DFT results

DFT-LDA gives HfIrNiSi2 (space group Cccm) (remark: doubtful: it includes the strain energy of another functional's geometry) a ΔEf of -0.84 eV per atom.

DFT-LDA gives Ti8NiHg3 (space group P4/mmm) (remark: doubtful: it includes the strain energy of another functional's geometry) a ΔEf of -0.29 eV per atom.